Compound; Space group; Case; Functional; Remark; Result
θ-Al2O3; C2/m; nitrogen incorporated on the oxygen sublattice, O site in a shell of 3 Al, mean radius 1.79 Å, charge states +1 and 0 with net moments of 0 μB and 1 μB respectively; HSE06 hybrid DFT; -; "mass-weighted displacement ΔQ between charge states +1 and 0 3.44 amu^½ Å; maximum displacement of any atom between the q = +1 and q = 0 geometries 0.53 Å"
4H-SiC; P63mc; Cl on C's site next to interstitial C, on the hexagonal site of C, net spin 0 μB at charge +1 and 1 μB at charge 0, in a metastable form at charge +1; r2SCAN meta-GGA; it has rearranged away from the named sites; "mass-weighted displacement ΔQ between charge states +1 and 0 1.00 amu^½ Å; maximum displacement of any atom between the q = +1 and q = 0 geometries 0.13 Å"
monoclinic HfO2; P21/c; La on Hf's site next to interstitial Cu, net spin 0 μB at charge +2 and 1 μB at charge +1, in a metastable form at charge +1; DD-r²SCAN; -; "mass-weighted displacement ΔQ between charge states +2 and +1 2.05 amu^½ Å; maximum displacement of any atom between the q = +2 and q = +1 geometries 0.11 Å"